r2SCAN gives planar-constrained hexagonal h-GaN with 8.33% of the cations replaced by Be and 8.33% by Si (zero external stress, random alloy modelled by one Ga<sub>40</sub>Be<sub>4</sub>Si<sub>4</sub>N<sub>48</sub> SQS) (remark: not checked against measurements) a relative energy (wurtzite phase = 0) of 462.7 meV per formula unit.